Computed values

1. amorphous In2O3 (a-In2O3), In atom (bonded to 6 O at 2.07 to 2.42 Å), defect-free, quenched sample 4: LAK on r2SCAN geometries (remark: such values missed their lab check, which had only other elements; a learned potential made the glass) quadrupole coupling C_Q of ¹¹⁵In 138 MHz